{"formula": "HfZrO₄", "sg": "Pc, no. 7", "case": "substitutional F on the O site adjacent to substitutional C on the O site, polar orthorhombic phase, Hf and Zr in alternate (001) planes, charge 0, spin 1/2, on the O site with 1 Hf and 2 Zr at a mean 2.11 Å and the O site with 2 Hf and 2 Zr at a mean 2.19 Å, about C1 symmetry, nucleus: Zr with 6 O at 2.04 to 2.32 Å and 1 C at 2.22 Å, 2.22 Å from the atom with the most spin", "xc": "HSE", "remark": "this charge is never the stable one; the isotropic part is numerically unsure by about 3 MHz; the isotropic part lacks core polarization", "isotropic component of the ⁹¹Zr hyperfine tensor [MHz]": -36.6}
{"formula": "m-ZrO₂", "case": "substitutional Os on the Zr site, charge -3, spin 1/2, about C1 symmetry, nucleus: Zr with 7 O at 2.10 to 2.25 Å, 2.9 Å from the atom with the most spin", "xc": "HSE", "remark": "hardly checked against measurements for such a metal; this charge is never the stable one; the isotropic part is numerically unsure by about 3 MHz; the isotropic part lacks core polarization", "isotropic component of the ⁹¹Zr hyperfine tensor [MHz]": -3.66}
{"formula": "ZrSiO₄", "sg": "I4₁/amd, no. 141", "case": "substitutional N on the O site adjacent to substitutional La on the Zr site, charge +1, spin 1/2, about C1 symmetry, nucleus: Zr with 7 O at 2.04 to 2.50 Å and 1 N at 2.26 Å, 2.26 Å from the atom with the most spin", "xc": "DD-PBE0 on HSE06 geometries", "remark": "a lower, rearranged state exists; the isotropic part is numerically unsure by about 3 MHz; the isotropic part lacks core polarization", "isotropic component of the ⁹¹Zr hyperfine tensor [MHz]": 9.51}